W3Ti (Immm); WC; density of states within about 0.2 eV of the Fermi level 0.734 states/eV per atom; mean Fermi velocity 4.489 10⁵ m/s
Al3Rh2Pd (P-3m1); PET-OMAD-S (machine-learned potential); highest zone-centre vibration of the computed cell 308.4 cm⁻¹
AlInP2 (I-42d), -1.5% biaxial strain in the (001) plane; r²SCAN (remark: without LO-TO splitting); top optical phonon 450 cm⁻¹
PdIr2Zr (P4/mmm); HSE06; lowest optical phonon at the zone centre (negative if imaginary) 128.7 cm⁻¹
Hg4CdSe3Te2 (Imm2), +1.6% biaxial strain in the (001) plane; PET-OMat-S (machine-learned potential); energy relative to the unstrained cell 1.860 meV/atom; mean in-plane stress, positive in tension 0.558 GPa
MgCa2N6C6O6 (R-3); MACE-MPA-0 (machine-learned potential); volume 10 Å³ per atom
TiSi3O8 (Cmmm); GGA-PBEsol (remark: without LO-TO splitting); top optical phonon 897 cm⁻¹
Mg3CdO4 (P-4m2); GGA-PBEsol; bulk modulus 115 GPa
Bi2Mg2Sr (I4/mmm), +1% biaxial strain in the (001) plane; HSE06; computed smallest direct gap 0.416 eV; energy relative to the unstrained cell 1.494 meV/atom; mean in-plane stress, positive in tension 0.757 GPa
SnCdO2 (I-42d), on the lattice of CdZnO2; GGA-PBEsol; density of states within about 0.2 eV of the Fermi level 0.259 states/eV per atom
CaH4O2Br2 (C2/m); GGA-PBEsol; mean electron mass 0.42 electron masses
Sn2AsSe (R-3m), on the lattice of Sn2AsTe; r²SCAN; density of states within about 0.2 eV of the Fermi level 0.577 states/eV per atom
K5RbP2 (P3m1), +0.75% biaxial strain in the (0001) plane; HSE06; computed band gap 0.7 eV
GaIn2Ag3O6 (C2/m); LDA; energy of mixing from AgInO2 and AgGaO2 in the R-3m structure 11.24 meV/atom
ScAu4 (I4/m); r²SCAN; resistivity from phonons at 300 K (in the basal plane) 11.06 μΩ cm; resistivity from phonons at 300 K (along c) 11.23 μΩ cm; electron-phonon coupling constant λ 0.214; electrons' mean free path at 300 K 15.92 nm
TaCa2N3 (C2/c); mBEEF; computed band gap 1.7 eV